A neutral C atom on Si's site in clean Si(001)-2×1, strained by −3.0% in its plane (calculated in a cell of 2.22 square nanometers) was studied in r2SCAN+rVV10, where its Hirshfeld charge of the C atom (in the ninth atomic layer) equals -0.26 e.